Simulation summary

Crystal  Space group  Case  Functional  Result
B2 H1 Li1 O5 Zn1  P1  -  hybrid DFT (HSE06)  average volume per atom 9.6 A^3/atom
magnesium azide  I41/amd  -  DFT (r2SCAN)  formation enthalpy 0.09 eV per atom
C2 V1 W1  P63/mmc  -  DFT (r2SCAN)  largest atom-resolved magnetic moment 0.80 μB; μ0M 0.30 T; absolute value of the spin polarization at EF 89 %; energy by which FM order is favored over the best competing order 13 meV per magnetic atom
Cu1 O2 Tb1  P63/mmc  temperature: 1200  PET-OMat corrected by r2SCAN, by classical dynamics  average coefficient of linear thermal expansion between 300 K and 1200 K from MD simulations using a DFT-corrected machine-learning potential 5.4 10⁻⁶/K